First-principles data

A tin-vacancy complex (V<sub>C</sub>–Sn<sub>C</sub>) in cubic C (carbon) (Fd-3m) (spin magnetic moments of 1 and 0 μB in charge states -1 and -2, respectively) was studied in HISS, where its generalised configuration coordinate offset ΔQ between the -1 and -2 charge states equals 0.18 amu^½ Å and its largest single-atom relaxation between charge states -1 and -2 equals 0.01 angstrom.
Within HSE, Hf-site In near the a-HfO<sub>2</sub>/a-InGa<sub>3</sub>Zn<sub>2</sub>O<sub>8</sub> interface (a-HfO<sub>2</sub> side, 0.4 Å from interface 1, site with 6 O nearest neighbors) (remark: one site in one model; a metastable level; involves a charge at which the stack's own anions bond to each other; not converged with the cell's size; this method missed its lab check; includes rebonding) is found to have a mass-weighted structural difference between the equilibrium geometries in charge states +1 and 0 of 32.3 amu^½ Å.
Within DD-r2SCAN, the chlorine-bismuth pair (Cl<sub>i</sub>–Bi<sub>Si</sub>) in Si (elemental silicon) (spin magnetic moments of 1 and 0 μB in charge states +1 and 0, respectively) (remark: it has rearranged away from the named sites; one charge is never the lowest (negative U); the pair isn't bound at some charges) is found to have a generalised configuration coordinate offset ΔQ between the +1 and 0 charge states of 3.88 amu^½ Å and a largest single-atom relaxation between charge states +1 and 0 of 0.40 angstrom.
an O vacancy near the interface of amorphous Al<sub>2</sub>O<sub>3</sub> on one-layer MoS<sub>2</sub> (a-Al<sub>2</sub>O<sub>3</sub> side, 4.4 Å from interface 1, site with 3 Al nearest neighbors) was studied in HSE06+D3(BJ) (remark: one site in one model; one charge is only metastable; includes a wider rearrangement of the stack; not converged with the cell's size; a lower structure may be missing; this method missed its lab check; includes rebonding), where its mass-weighted structural difference between the equilibrium geometries in charge states +2 and 0 equals 10.2 amu^½ Å.
The vacancy-molybdenum pair (V<sub>In</sub>–Mo<sub>In</sub>) in bixbyite indium sesquioxide (Ia-3) (on In bonded to 6 O at 2.19 Å on average and In bonded to 6 O at 2.19 Å on average, magnetization 0 μB per cell at charge +2 and 1 μB per cell at charge +1, not the lowest-energy form at charge +1) was studied in HSE (remark: one charge is never the lowest (negative U)), where its generalised configuration coordinate offset ΔQ between the +2 and +1 charge states equals 2.65 amu^½ Å and its largest single-atom relaxation between charge states +2 and +1 equals 0.30 angstrom.
Within HSE, an O vacancy in the interface region of SiO<sub>2</sub> on relaxed Si<sub>0.25</sub>Ge<sub>0.75</sub>(001) (a-SiO<sub>2</sub> side, 1.5 Å from interface 1, site with 2 Si nearest neighbors) (remark: one site in one model; one charge is only metastable; not converged with the cell's size; this method missed its lab check; includes rebonding) is found to have a mass-weighted structural difference between the equilibrium geometries in charge states +2 and 0 of 10.4 amu^½ Å.
Within DD-r2SCAN, iron incorporated on the boron sublattice (Fe<sub>B</sub>) in zinc-blende boron monoarsenide (spin magnetic moments of 5 and 4 μB in charge states 0 and -1, respectively) (remark: the spin is unsure) is found to have a generalised configuration coordinate offset ΔQ between the 0 and -1 charge states of 0.58 amu^½ Å and a largest single-atom relaxation between charge states 0 and -1 of 0.02 angstrom.
Within HISS, zinc incorporated on the titanium sublattice (Zn<sub>Ti</sub>) in rutile titanium(IV) oxide (spin magnetic moments of 1 and 0 μB in charge states -1 and -2, respectively) (remark: one charge is never the lowest (negative U); depends on the cell's size) is found to have a generalised configuration coordinate offset ΔQ between the -1 and -2 charge states of 3.12 amu^½ Å and a largest single-atom relaxation between charge states -1 and -2 of 0.27 angstrom.